First-principles data

compound; system; theory; remark; result
amorphous InGaZnO4; "Ga atom (bonded to 4 O; 3.45 Å from the defect) at an O vacancy holding one H (charge -1; as H on metal; the missing O was bonded to 3 In; nearest metals In at 1.9 Å, In at 2.0 Å, In at 2.2 Å, Zn at 3.0 Å and In at 3.1 Å)"; HSE06 on r2SCAN geometries; "such values missed their lab check; a learned potential made the glass; it may ionize in a larger cell; metals trap two of the electrons, and in HSE06 such forms are almost never as stable as charge +1"; quadrupole coupling C_Q of ⁷¹Ga -24.0 MHz
non-crystalline In–Ga–Zn oxide with [In]:[Ga]:[Zn] = 1:3:2; "Ga atom (bonded to 4 O; 3.09 Å from the defect) at an O vacancy holding one H (charge -1; as H on metal; the missing O was bonded to 1 In, 1 Ga and 1 Zn; nearest metals Zn at 1.5 Å, Ga at 1.6 Å, In at 2.4 Å, Ga at 3.1 Å and Zn at 3.3 Å)"; HSE06 on r2SCAN geometries; "such values missed their lab check; a learned potential made the glass; the structure isn't a minimum in HSE06; metals trap two of the electrons, and in HSE06 such forms are almost never as stable as charge +1"; quadrupole coupling C_Q of ⁷¹Ga 16.5 MHz
non-crystalline In–Ga–Zn oxide with [In]:[Ga]:[Zn] = 1:4:1; Ga atom (bonded to 4 O at 1.83 to 1.87 Å) (the 2nd highest in coupling of 4 such), no defects, quench #1; r2SCAN; "such values missed their lab check; a learned potential made the glass"; "quadrupole coupling C_Q of ⁷¹Ga 8.4 MHz; field-gradient asymmetry η 0.73"
amorphous Ga2O3; Ga atom (bonded to 5 O at 1.81 to 2.30 Å) (the higher in coupling of 2 such), no defects, quench #1; LAK on r2SCAN geometries; "such values missed their lab check; a learned potential made the glass"; quadrupole coupling C_Q of ⁷¹Ga 17.4 MHz
amorphous Ga-Zn-O with Ga:Zn = 5:1; "Ga atom (bonded to 4 O; 3.60 Å from the defect) at interstitial H (charge -1; as H on metal; nearest metals Ga at 1.6 Å, Ga at 2.5 Å, Ga at 2.8 Å, Ga at 3.0 Å and Ga at 3.3 Å)"; HSE06 on r2SCAN geometries; "such values missed their lab check; a learned potential made the glass; usually not the lowest form at this charge"; quadrupole coupling C_Q of ⁷¹Ga -17.8 MHz
non-crystalline In–Ga–Zn oxide with [In]:[Ga]:[Zn] = 3:1:2; "Ga atom (bonded to 4 O; 3.91 Å from the defect) at interstitial H (charge +1; as a hydroxyl; nearest metals Zn at 2.3 Å, Zn at 2.4 Å, In at 2.6 Å, In at 2.6 Å and In at 2.8 Å)"; r2SCAN; "such values missed their lab check; a learned potential made the glass"; "quadrupole coupling C_Q of ⁷¹Ga -19.2 MHz; field-gradient asymmetry η 0.75"
non-crystalline In–Ga–Zn oxide with [In]:[Ga]:[Zn] = 1:3:6; "Ga atom (with a share of the trapped electrons; neighbours O at 1.84, 1.87 and 1.93 Å; nearest metal Ga at 2.37 Å; 5.21 Å from the defect) at an O vacancy holding one H (charge -1; as H on metal; the missing O was bonded to 1 Ga and 3 Zn; nearest metals Ga at 1.8 Å, Zn at 1.9 Å, Zn at 2.2 Å, Zn at 2.6 Å and Zn at 3.3 Å)"; LAK on r2SCAN geometries; "such values missed their lab check; a learned potential made the glass; metals trap two of the electrons, and in HSE06 such forms are almost never as stable as charge +1; the sign means little, as η is near 1"; "quadrupole coupling C_Q of ⁷¹Ga -18.1 MHz; field-gradient asymmetry η 0.98"
amorphous Ga-Zn-O with Ga:Zn = 1:5; "Ga atom (neighbours O at 1.82, 1.83 and 1.86 Å; H at 1.62 Å; nearest metal Zn at 3.09 Å; 1.39 Å from the defect) at an O vacancy holding two H (charge +2; as one H on metal and a hydroxyl; the missing O was bonded to 2 Ga and 1 Zn; nearest metals Ga at 1.4 Å, Zn at 1.9 Å, Ga at 2.3 Å, Zn at 3.6 Å and Zn at 3.6 Å)"; r2SCAN; "such values missed their lab check; a learned potential made the glass; includes a lasting rearrangement of the glass"; "quadrupole coupling C_Q of ⁷¹Ga 7.3 MHz; field-gradient asymmetry η 0.07"
amorphous In-Ga oxide (In:Ga = 1:5); "Ga atom (bonded to 5 O; 3.33 Å from the defect) at interstitial H (charge +1; as a hydroxyl; nearest metals Ga at 2.4 Å, Ga at 2.5 Å, In at 2.7 Å, Ga at 2.8 Å and Ga at 3.0 Å)"; LAK on r2SCAN geometries; "such values missed their lab check; a learned potential made the glass"; quadrupole coupling C_Q of ⁷¹Ga 13.1 MHz
non-crystalline In–Ga–Zn oxide with [In]:[Ga]:[Zn] = 4:2:3; "Ga atom (bonded to 4 O; 3.98 Å from the defect) at an O vacancy holding one H (charge -1; as H on metal; the missing O was bonded to 1 In, 1 Ga and 2 Zn; nearest metals Zn at 1.6 Å, In at 2.0 Å, In at 2.2 Å, Zn at 2.3 Å and Ga at 3.0 Å)"; HSE06 on r2SCAN geometries; "such values missed their lab check; a learned potential made the glass; it may ionize in a larger cell; metals trap two of the electrons, and in HSE06 such forms are almost never as stable as charge +1"; quadrupole coupling C_Q of ⁷¹Ga -14.7 MHz
amorphous In-Ga oxide (In:Ga = 1:2); Ga atom (bonded to 4 O at 1.81 to 1.89 Å) (the highest in coupling of 3 such), defect-free, quenched sample 2; HSE06 on r2SCAN geometries; "such values missed their lab check; a learned potential made the glass; the sign means little, as η is near 1"; quadrupole coupling C_Q of ⁷¹Ga 11.2 MHz
non-crystalline In–Ga–Zn oxide with [In]:[Ga]:[Zn] = 1:2:1; Ga atom (bonded to 4 O at 1.81 to 1.91 Å), no defects, quench #1; HSE06 on r2SCAN geometries; "such values missed their lab check; a learned potential made the glass"; quadrupole coupling C_Q of ⁷¹Ga 30.3 MHz
non-crystalline In–Ga–Zn oxide with [In]:[Ga]:[Zn] = 2:1:1; Ga atom (bonded to 5 O at 1.86 to 2.08 Å), no defects, quench #1; r2SCAN with semicore states; "such values missed their lab check; a learned potential made the glass"; quadrupole coupling C_Q of ⁷¹Ga 13.8 MHz
non-crystalline In–Ga–Zn oxide with [In]:[Ga]:[Zn] = 5:1:6; Ga atom (bonded to 4 O at 1.80 to 1.85 Å), no defects, quench #2; LAK on r2SCAN geometries; "such values missed their lab check; a learned potential made the glass"; quadrupole coupling C_Q of ⁷¹Ga 10.2 MHz
non-crystalline In–Ga–Zn oxide with [In]:[Ga]:[Zn] = 2:3:1; "Ga atom (bonded to 5 O; 3.37 Å from the defect) at an O vacancy holding one H (charge -1; as H on metal; the missing O was bonded to 2 In and 1 Ga; nearest metals Ga at 1.8 Å, In at 2.2 Å, In at 2.2 Å, Ga at 3.4 Å and In at 3.5 Å)"; LAK on r2SCAN geometries; "such values missed their lab check; a learned potential made the glass; it may ionize in a larger cell; metals trap two of the electrons, and in HSE06 such forms are almost never as stable as charge +1; includes a lasting rearrangement of the glass"; quadrupole coupling C_Q of ⁷¹Ga 9.2 MHz